With DFT (PBEsol), we obtain for Ba2GeSe4 in Ama2 (-1.6% (001) biaxial strain) (remark: without LO-TO splitting) a highest optical phonon frequency at Γ of 273 cm-1.
Calculations on In3Ga2As4Sb in R3m with PET-OMAD-S (machine-learned potential) yield a wavenumber of the lowest-lying optical phonon at the Brillouin zone centre (negative if imaginary) of 13.01 cm-1, a lattice thermal conductivity at 300 K, averaged over x, y and z of 5.710 W m⁻¹ K⁻¹, a κL (⊥ c, 300 K) of 6.748 W m⁻¹ K⁻¹, a c-axis component of the lattice thermal conductivity tensor at 300 K of 3.635 W m⁻¹ K⁻¹ and an isotopically pure lattice thermal conductivity κ_pure at 300 K, averaged over x, y and z of 5.734 W m⁻¹ K⁻¹.
Calculations on SrCuInS3 in Cmcm with MACE-MPA-0 (machine-learned potential) yield a bulk elastic modulus of 51 GPa.
With DFT (PBEsol), we obtain for Sc2GeSe in R-3m an electronic DOS in a window of about ±0.2 eV centered on the Fermi energy of 0.247 states/eV per atom and a ⟨vF⟩ of 5.105 10⁵ m/s.
Calculations on Ca2SiO4 in C2/c with DFT (r2SCAN) yield a relative total energy (Pnma phase taken as zero) of 51.64 meV atom⁻¹.
With TM, we obtain for cubic perovskite BaNbO3 an electronic DOS in a window of about ±0.4 eV centered on the Fermi energy of 0.258 states/eV per atom.
Calculations on beta-bismuth orthoarsenate (-1.5% biaxial strain parallel to (110), zero out-of-plane strain) with DFT (r2SCAN) yield a calculated band-gap energy of 3.60 eV.
Calculations on Mg2S3O in P21 with BLYP yield a harmonic mean of the directional hole effective masses of 1.185 m₀ and an excess enthalpy over a mechanical mixture of Pa-3 MgO2 and Pa-3 MgS2 of 39.21 meV atom⁻¹.
With DFT (PBEsol), we obtain for CaCdZn2S4 in Amm2 (+1.5% strain along [100], no Poisson relaxation) a total (electronic + ionic) dielectric constant of 9.2.
With hybrid DFT (HSE06), we obtain for BaPdInGa in R3m a calculated band-gap energy of 0.00 eV.
With PET-OMat-S (machine-learned potential), we obtain for NbNiGe in P4/nmm a formation enthalpy of -0.46 eV per atom.
With DFT (r2SCAN), we obtain for Mn3Pb in P63/mmc (remark: doubtful) a GH of 39.91 GPa, a Young's modulus (Voigt–Reuss–Hill average) of 98.26 GPa, an elastic constant C11 of 97.84 GPa, an elastic constant C12 of 33.53 GPa, an elastic constant C13 of 40.04 GPa and an elastic constant C33 of 132.5 GPa.